Simulation summary

Q: What does r²SCAN with HSE06 band edges give for substitutional Rh on the Al site in α-aluminum oxide [R-3c] (remark: less sure for a partly filled d or f shell; a charge may not be stable; an unsure finite-size correction; the carriers may be the host's own; the host's gap may be too narrow)?
A: The triple donor level (3+/2+) above E_v is 0.23 eV and the triple donor level (3+/2+) below E_c is 7.87 eV.

Q: What does B2GP-PLYP-D3(BJ)//ωB97X-D3(BJ) give for the gas-phase dissociation GeH2(iPr) → GeH(iPr) + H (remark: not checked against measurements)?
A: The D_0 is 2.36 eV.

Q: What does B2GP-PLYP-D3(BJ)//ωB97X-D3(BJ) give for gaseous IrOI2⁺ (singlet, cation of: diiodooxoiridium) (remark: a ground state's spin is unsure)?
A: The electronic energy of the triplet state with respect to the singlet state is 0.23 eV.

Task: estimate the DD-RSH-CAM result for interstitial Zn in m-zirconium dioxide.
Answer: minimum Zn–O interatomic distance in charge state +2 1.90 angstrom and minimum Zn–O interatomic distance in charge state 0 1.90 angstrom

Task: estimate the rev-vdW-DF2 result for the Al(CH3)3I/Mo(110) adsorption system (remark: an adsorbate has partly split; a pose with a barely broken bond is lower; some starts fell apart, so it may be short-lived).
Answer: Bader net charge Q_ads -0.57 e, ΔΦ upon adsorption (1 adsorbate per 1.12 nm²) -0.66 eV and harmonic ν_max of the adsorbate 3015 cm^-1

Task: estimate the ωB97M-V//ωB97X-D3(BJ) result for the gas-phase dissociation IrCp(C4H6) → IrCp + 1,3-C4H6 (ligand: butadiene) (remark: not checked against measurements).
Answer: D_0 4.64 eV

Task: estimate the r²SCAN+rVV10 result for InMe3 adsorbed on hydroxylated wurtzite ZnO(0001), with 5.6 bridging OH per nm² (coverage 0.92 per nm², reacted: split into InC2H6 (on O) and CH3 (on Zn), 1 In-C bond opened) (remark: not checked against measurements; the slab has an unscreened polarization field; other products may be lower).
Answer: energy of reactive adsorption from the gas phase, negative for exothermic adsorption -2.18 eV

Q: What does RPBE on r²SCAN+rVV10 geometries give for a polar Pca2_1 Hf0.5Zr0.5O2(001) slab between the (110) faces of two tungsten electrodes shorted together (8 cation planes thick, ordered alloy, at -2% biaxial strain, bcc W strained to fit the film, abrupt single-domain model, polarization counted from cubic fluorite) (remark: the same calculation in r2SCAN+rVV10 missed its lab check; includes any change in the interface's bonding)?
A: The switching-induced shift of the electron injection barrier (P away from minus toward the electrode) is -0.21 eV.

Task: estimate the r²SCAN+rVV10 result for AlN, layered hexagonal, buckling suppressed by constraint, Sc dopant on 8.33% of cation sites (clamped to the wurtzite phase's (0001) plane at -1% biaxial strain, one quasi-random Al44Sc4N48 cell).
Answer: average AIM (Bader) charge of Al 2.53 e, average AIM (Bader) charge of Sc 1.84 e and average AIM (Bader) charge of N -2.47 e

Task: estimate the scalar-relativistic r²SCAN result for an isolated pair of neutral Se and W atoms (lowest electronic state found, positive if the W end is positive).
Answer: dipole moment at a separation of 1.4 Å -0.20 D, dipole moment at a separation of 1.5 Å 0.26 D, dipole moment at a separation of 1.6 Å 0.58 D, dipole moment at a separation of 1.8 Å 1.05 D, dipole moment at a separation of 2 Å 1.51 D and dipole moment at a separation of 2.2 Å 3.28 D

Task: estimate the HSE06 result for polar orthorhombic (Pca21) Hf0.5Zr0.5O2 with Ti on 12.5% of the cation sites (stress-free, one quasi-random Hf14Zr14Ti4O64 cell).
Answer: direction-averaged clamped-strain static permittivity 31.9, low-frequency dielectric constant along [100], the long axis, at constant strain 23.3, b-axis static k value at fixed strain 34.6 and κ along the polar axis c (static, fixed strain) 37.9

Task: estimate the HSE06 on r²SCAN+rVV10 geometries result for tetragonal ZrO2:Ge (P42/nmc, Ge at 6.25% of cations) (clamped to the polar phase's (001) plane at +2% biaxial strain, in its own lowest orientation, one quasi-random Zr30Ge2O64 cell) (remark: the same calculation in r2SCAN+rVV10 missed its lab check; the tetragonal cell is distorted, and is tetragonal only on average).
Answer: relative energy (polar Pca2_1 film = 0) -22.8 meV per formula unit

Task: estimate the r2SCAN result for Mo diffusion via vacancies in zirconium nitride [Fm-3m] (on Zr's site, paired with a vacancy of Zr) (remark: not checked against measurements).
Answer: binding energy of the solute–vacancy pair (positive values mean binding) 0.15 eV

Task: estimate the RPBE result for O solute atom at the [001] symmetric tilt Σ5 (310) grain boundary in face-centred cubic Ir (one solute atom per 0.94 nm²) (remark: only its sign in r2SCAN was checked against measurements).
Answer: solute-induced change in the work of separation per solute atom in the Rice-Wang model, lowest-energy site on either fracture surface (negative = embrittling) -2.90 eV

Task: estimate the LC-ωPBE-D3(BJ)/SMD//B3LYP-D4 with no outer waters result for complex formation in water according to [Sn(H2O)5]²⁺ + C6H5O7³⁻ = [Sn(C6H5O7)(H2O)]⁻ + 4 H2O (ligand, in any protonation state: citrate) (remark: the same calculation in ωB97M-V/SMD missed its lab check; the method's mean absolute error on like measurements is 8.8 log units).
Answer: decadic logarithm of the complexation constant at 25 °C 32.2

Q: What does B2GP-PLYP-D3(BJ)//ωB97X-D3(BJ) give for the gas-phase dissociative electron attachment e⁻ + ZnCl2(NMe3) → ZnCl(NMe3) + Cl⁻ (remark: not checked against measurements)?
A: The thermochemical threshold at 0 K is 1.13 eV.